Computed values

[HSE06] molybdenite (MoS2) in P6_3/mmc, defect pair of N on the S site and the S vacancy (NS–VS), C_3v-symmetric center with charge +1, 2H host at measured lattice parameters (remark: the structure may be metastable in r2SCAN): mean distance from N to 3 Mo neighbours (for the defect's N) = 1.923 Å